| compound | symmetry | functional | remark | result |
|---|---|---|---|---|
| Sr2LaN2 | R-3m | r²SCAN+rVV10 | - | shear modulus 14 GPa; Young's modulus 38 GPa |
| Y6SnS4 | #63 | DFT (r2SCAN) | - | density 5.00 g/cm³; energy above competing phases 11 meV/atom; cohesive energy 5.47 eV/atom; states at Fermi level 0.41 per eV per atom |
| (100)-oriented BaAuGa surface | #198 | r²SCAN+rVV10 | - | surface energy 0.93 J/m² |
| Sr2Rh3Ge5 | #72 | DFT (r2SCAN) | - | magnetic moment 0.00 μB per atom |
| Mg2CdSe3 | #9 | r²SCAN+rVV10 | - | magnetic moment 0.00 μB per atom |
| Zr2ZnIn3 | Cmmm | r²SCAN, for its lowest face | - | surface energy 1.19 J/m²; work function 4.00 eV |
| ScMo2O6 | #136 | DFT (r2SCAN) | - | shear modulus 94 GPa; Young's modulus 249 GPa |
| (101)-oriented KPtIn3 surface | #62 | DFT (r2SCAN) | on (101), next to K and Pt | energy of H2's fragments side by side in r2SCAN -0.04 eV |